{"compound": "Na₂RuTeO₆", "space_group": "R3", "method": "r²SCAN", "mean atoms-in-molecules (AIM) basin volume for Na [Å3]": 8.3, "mean atoms-in-molecules (AIM) basin volume for Ru [Å3]": 11.1, "mean atoms-in-molecules (AIM) basin volume for Te [Å3]": 9.0, "mean atoms-in-molecules (AIM) basin volume for O [Å3]": 14.9}